Simulation summary

Within r²SCAN+rVV10, triclinic C₈H₆CrO₄ [P1̄, triclinic] is found to have a rigidity modulus of 4.7 GPa, an elastic modulus (E) of 12.4 GPa, a Poisson coefficient of 0.31, a crystallographic density Dx of 1.75 g/cm^3, a modulus of hydrostatic compression of 11.0 GPa and a universal anisotropy of 2.6.